When tetragonal Na3SbS4 is calculated with r²SCANh, the net magnetic moment is 0.0 μB/atom.